DFT results

Compound  Symmetry  Functional  Result
calcite-type vanadium(III) borate  -  r2SCAN+U  electric field gradient V$_{zz}$ at V 7.56 ×10²¹ V/m²; asymmetry parameter η of the V EFG tensor 0.00; unsigned quadrupole coupling constant (QCC) of V 9.51 MHz; highest NQR transition frequency for V 2.04 MHz; electric field gradient V$_{zz}$ at B 2.86 ×10²¹ V/m²; asymmetry parameter η of the B EFG tensor 0.00
TiWNi$_{6}$  P-6m2, no. 187  DFT (r2SCAN)  total DOS at the Fermi energy calculated with SOC 0.41 per eV per atom; atomization energy per atom with SOC 5.20 eV per atom
NbNiIrAl  I-4m2, no. 119  DFT (r2SCAN)  imaginary part of the dielectric constant due to interband transitions at 3 eV 18; imaginary part of the dielectric constant due to interband transitions at 5 eV 11
SrPt$_{3}$Ge$_{2}$  P6/mmm, no. 191  DFT (r2SCAN)  first-neighbor distance r(Pt–Ge) 2.56 Å; first-neighbor distance r(Sr–Ge) 3.33 Å
Aurivillius-phase barium bismuth tantalate  I4/mmm, no. 139  DFT (r2SCAN)  E$_{g}$ (r2SCAN, no SOC) 2.62 eV
CsLuCdTe$_{3}$  Cmcm, no. 63  r2SCAN+rVV10  Cs 5p PDOS per atom integrated over occupied states 6.0; occupied Cs 5p band centre relative to the VBM -8.66 eV; Lu 5d PDOS per atom integrated over occupied states 1.9; Lu 4f PDOS per atom integrated over occupied states 14; occupied Lu 4f band centre relative to the VBM -5.20 eV; Cd 4d PDOS per atom integrated over occupied states 10
C$_{9}$H$_{27}$Si$_{3}$Sn  R32, no. 155  r2SCAN+rVV10  ρ$_{calc}$ 1.23 g/cm3
CsSrGaF$_{6}$  P312, no. 149  hybrid DFT (HSE06)  calculated direct band gap 7.96 eV; calculated E$_{gap}$ with SO coupling 7.95 eV
Sr$_{2}$Pt$_{2}$Bi$_{3}$  C2/m, no. 12  r2SCAN+rVV10  ρλ along the worst axis 28.6 ×10⁻¹⁶ Ω m²
CuMn$_{3}$Fe$_{8}$O$_{16}$  R3m, no. 160  r2SCAN+U  J$_{s}$ 0.91 T; degree of spin polarisation at the Fermi energy 92 %
HT-TiPtGe  Pnma, no. 62  DFT (r2SCAN)  bulk elastic modulus 186 GPa
Al$_{2}$SnCl$_{8}$ (tin(II) tetrachloroaluminate)  C2/c, no. 15  r2SCAN+rVV10 shifted to the HSE06 gap  refractive index n (λ → ∞) 1.79; ε$_{inf}$ 3.21; refractive index at 589 nm 1.83; zero-frequency electronic birefringence Δn(0) 0.016; birefringence at 589 nm 0.018; reciprocal dispersive power 27